Calculated properties

HSE06 hybrid DFT predicts that NiRu7 in Fm-3m (remark: doubtful: it includes the strain energy of another functional's geometry) has a formation energy of 0.21 eV per atom.

GGA-PBEsol gives In2NaAgTe4 in Pmm2 a density of 5.186 g/cm³ and a mean distance to the nearest neighbour of 2.795 Å.